Computed values

Compound	Symmetry	Theory	Result	expt.
TaNb2C3	Immm	MACE-MPA-0 (machine-learned potential)	volume 11 Å³ per atom	-
moncheite (PtTe2)	-	r2SCAN	lattice constant a 4.045 Å; lattice constant c 5.516 Å	a = 4.01, c = 5.201 Å (CdI2 type)